BiIn2SbTe6 [No. 160], +2% biaxial strain in the (001) plane, other dimensions held by PBE+D3(BJ) -> total energy per atom referenced to zero strain 7.172 meV per atom, mean biaxial stress (tension positive) 1.753 GPa
Fe3SSe2 [No. 187] by SevenNet-l3i5 (machine-learned potential) -> cell volume per atom 14.4 A^3/atom